Computed values

Zr3Sc3Rh4In6 (Amm2, #38) by r2SCAN => lattice constant a 6.666 Å, lattice constant b 12.88 Å, lattice constant c 7.435 Å, density 7.851 g/cm³, mean distance to the nearest neighbour 2.826 Å, shortest distance from Sc to its first shell of neighbours 2.774 Å
UPd2Si2 (I4/mmm, #139) by r2SCAN => density of states within about 0.4 eV of the Fermi level 0.898 states/eV per atom, largest spin moment on one atom 2.316 μB; vs experiment: ordered moment 1.9 μB (ThCr2Si2 type, for U, 8 K, elastic neutron scattering)
Co3IrGe4 (C2/m, #12) by PBEsol => volume 13.6 Å³ per atom
PbGeBr4 (C2/m, #12) by r2SCAN+rVV10+SOC => formation energy -0.93 eV per atom
GeGaBiSe (P3m1, #156) by rev-vdW-DF2 => formation energy -0.16 eV per atom
AlCo3 (Pm-3m) by HSE06 => density of states within about 0.2 eV of the Fermi level 0.254 states/eV per atom, spin polarisation near the Fermi level 5.31 %, largest spin moment on one atom 1.593 μB
Mn8Sn (I4/mmm, #139), +1% [001] uniaxial strain by PET-OMat-S (machine-learned potential) => energy relative to the unstrained cell 0.454 meV/atom, uniaxial stress, positive in tension 1.174 GPa
CaPb2Te3 (Immm, #71), +1% [010] uniaxial strain by TASK => hole mass (harmonic mean over directions) 0.208 m_e
InLiO2 (P63/mmc, #194), lattice parameters set to YLiO2 values by r2SCAN => electron effective mass 0.31 electron masses
ordered La2PtPdAs1.5P0.5 (Pmm2, #25) by PBEsol => density 9.122 g/cm³, mean distance to the nearest neighbour 2.695 Å
VOBr2 (Immm), spins ferromagnetic by LDA => density of states within about 0.4 eV of the Fermi level 0.398 states/eV per atom, spin polarisation near the Fermi level 94.29 %, largest spin moment on one atom 1.111 μB
AgIn3P2Te2 (P-4m2, #115) by HSE06 => calculated smallest direct gap 0.814 eV
CsGaSe2 (C2/c, #15) by r2SCAN => formation energy -1.16 eV per atom
cubic YSn3 by PET-MAD-S 1.6 (machine-learned potential) (remark: without LO-TO splitting) => highest zone-center phonon 142 cm⁻¹
Ni5Si (Pmmn, #59), spin polarization neglected by HSE06 => calculated band gap 0.00 eV
corundum-type vanadium trioxide (R-3c, #167), +3% uniaxial deformation along [11-20], cell otherwise fixed by HSE06 => largest spin moment on one atom 1.902 μB; vs experiment: unstrained V2O3 (R-3c): ordered moment 1.2 μB (for V)